Calculated properties

Within GGA-PBEsol, TiCo2P2 [P-3m1] is found to have a density of states within about 0.2 eV of the Fermi level of 0.738 states/eV per atom, a shear modulus (Hill average) of 86.91 GPa, a Young's modulus (Hill average) of 226.5 GPa, an elastic constant C11 of 306.3 GPa, an elastic constant C12 of 155.9 GPa and an elastic constant C13 of 131.5 GPa. Within DFT-LDA, the (100) surface plane of BaMg2Ge2 [#139] (9.2 Å thick layer) (remark: doubtful) is found to have a density of states within about 0.2 eV of the Fermi level of 0.215 states/eV per atom. Within r²SCAN, the (11-20) surface plane of Sc3Zr [#187] (9.8 Å thick layer) is found to have a density of states within about 0.2 eV of the Fermi level of 1.629 states/eV per atom. MoRh3Al2 [P4/mmm] was studied in WC, where its density of states within about 0.2 eV of the Fermi level equals 0.404 states/eV per atom. Within GGA-PBEsol, the (100) surface plane of Ni2CuIn [#119] (9.3 Å thick layer) is found to have a density of states within about 0.2 eV of the Fermi level of 0.756 states/eV per atom. A (110) slab of MgRu2Al3 (ca. 9 Å thick, in the ordered crystal's own setting) was studied in HSE, where its density of states within about 0.2 eV of the Fermi level equals 0.331 states/eV per atom. The (11-20) surface plane of IrCo3Ni [#160] (7.7 Å thick layer) was studied in DFT-LDA, where its density of states within about 0.2 eV of the Fermi level equals 1.401 states/eV per atom, its spin polarisation near the Fermi level equals -36.55 % and its largest spin moment on one atom equals 1.873 μB. Within GGA-PBEsol, the (100) surface plane of Mg4AgCu [#97] (16.2 Å thick layer) is found to have a density of states within about 0.2 eV of the Fermi level of 0.399 states/eV per atom.